First-principles data

We ran r²SCAN+rVV10//rev-vdW-DF2 on the reaction Rh(CH2CHCHCH2)(Cp)* → Rh(cyclo[CCHCHCHCH])(CH2CHCHCH2)* + H* on Rh(211) precovered with 7.9 NH per nm² (lateral cell area: 1.78 nm²) (remark: the same calculation in rev-vdW-DF2 missed its lab check on clean surfaces' barriers; the slab's lower magnetic state isn't used; it binds differently on the clean surface) and found that its ΔEa,app (covered − clean), with gas-phase reference states is 3.14 eV.
We ran optB88-vdW//rev-vdW-DF2 on BH3* + F* → BH2* + HF* on Mo(321) (10.8 F/nm² precoverage) (lateral cell area: 1.11 nm²) (remark: the same calculation in rev-vdW-DF2 missed its lab check on clean surfaces' barriers; it binds differently on the clean surface) and found that its ΔEa,app (covered − clean), with gas-phase reference states is 1.94 eV.